The (010) surface of ordered Mg$_{0.8}$Zn$_{0.2}$O (Immm) (6.3 Å slab) was studied in GGA-PBEsol, where its electron affinity χ equals 2.3 eV.

Within HSE06@PBE, the (010) surface of Cd$_3$SeTe$_2$ (Imm2) (13.8 Å slab) is found to have an electron affinity χ of 4.1 eV.

The (110) surface of CoSbO$_4$ (Imma) (6.3 Å slab) was studied in vdW-DF, where its surface energy per unit area equals 0.9 J m⁻².

A $\mathrm{V_{Ge}}^{0}$ center (next to 4 Ge) in Ge$_2$Sn (P$\bar{3}$m1) (24 atoms per supercell) was studied in GGA-PBEsol, where its N(E) within ~0.4 eV of E$_F$ equals 0.324 states/eV per atom.